Within DFT (PBE), B2 TaW is found to have a formation energy per atom of -0.09 eV/atom.
A sheet of Sn2S3Se [Pm] (1 layer) was studied in PET-OMAD-S+D3(BJ) (machine-learned potential), where its formation energy per atom equals -0.41 eV/atom.
ordered Sr₂Hf₀.₅Ti₀.₅NbO₆ [#139] was studied in DFT (PBEsol), where its formation energy per atom equals -3.15 eV/atom.
A nanosheet of GeSb₂SeTe₃ [#160] (1 layer) was studied in DFT (r2SCAN) (remark: doubtful: it includes the strain energy of another functional's geometry), where its formation energy per atom equals -0.10 eV/atom.
Within WC, SrCu₂O₂ [#141] (remark: doubtful: it includes the strain energy of another functional's geometry) is found to have a formation energy per atom of -1.38 eV/atom.
ordered PtCoGa₁.₅Al₁.₅ [#6] was studied in PET-OMat-S (machine-learned potential), where its formation energy per atom equals -0.57 eV/atom.
Within DFT (PBE), Hg₂ZnTe₃ [#44] is found to have a formation energy per atom of -0.25 eV/atom.
A nanosheet of boron nitride [#187] (1 layer) was studied in rSCAN (remark: doubtful: it includes the strain energy of another functional's geometry), where its formation energy per atom equals -1.38 eV/atom.
Within DFT (PBEsol), GeSiO4 [P21] is found to have a formation energy per atom of -2.19 eV/atom.
ordered SrSe₀.₂₅S₀.₇₅ [#221] was studied in DFT (PBEsol) (remark: doubtful: it includes the strain energy of another functional's geometry), where its formation energy per atom equals -2.16 eV/atom.
Measurements on Ta2O5 (phase not stated) find a formation enthalpy of -489 kcal/mol (298 K). ditantalum pentoxide [#65] was studied in DFT (LDA) (remark: doubtful: it includes the strain energy of another functional's geometry), where its formation energy per atom equals -3.18 eV/atom.
Nb₃MoCo₂ [#42] was studied in DFT (PBE) (remark: doubtful: it includes the strain energy of another functional's geometry), where its formation energy per atom equals -0.11 eV/atom.
Within DFT (LDA), ordered Sn₀.₅Si₀.₅O₂ [#71] (remark: doubtful: it includes the strain energy of another functional's geometry) is found to have a formation energy per atom of -2.30 eV/atom.
When SnS (Pnma) is measured, the formation enthalpy is -100 kJ/mol (298 K). Within PET-OMat-S (machine-learned potential), stannous sulfide [#62] is found to have a formation energy per atom of -0.46 eV/atom.
Within MACE-MPA-0 (machine-learned potential), molybdenum monophosphide [#187] is found to have a formation energy per atom of -0.67 eV/atom.
Within DFT (LDA), ordered Sn₁.₅Ge₀.₅SiN₄ [#6] (remark: doubtful: it includes the strain energy of another functional's geometry) is found to have a formation energy per atom of -0.42 eV/atom.